First-principles data

crystal, symmetry, case, theory, remark, result
NbSnS2Se2, P-6m2, at 1.5 GPa, r2SCAN+D3(BJ), without LO-TO splitting, highest zone-center phonon frequency 374 cm⁻¹
tetragonal Pt2BaAs2, I4/mmm, -, DFT-LDA, -, formation energy -0.79 eV per atom
monoclinic Ga2InAs2Sb, Cm, -, DFT (PBEsol), -, elastic Debye temperature 256.2 K
CaSiO2S, P4mm, -, MACE-MPA-0 (machine-learned potential), -, volume 13.8 Å³ per atom